Calculated properties

Task: estimate the DFT (PBEsol) result for the (001) surface of FeB-type MnB (Pnma) (4.1 Å film) (remark: doubtful).
Answer: γ_surf 3.46 J/m^2